formula	symmetry	theory	remark	formation energy per atom [eV per atom]
AsGa₂N₃	No. 44	MACE-MPA-0+D3(BJ) (machine-learned potential)	doubtful: it relaxed to a cell whose proportions differ from the given one's by over 8%	-0.02
TiVO₄	No. 30	DFT-PBEsol	-	-2.77